[MACE-MPA-0 (machine-learned potential)] Mg2CdZnO4 [P4/mmm, no. 123], P4mm order with 57% unlike pairs: energy relative to the P4mm order with 29% unlike pairs = 3.320 meV/atom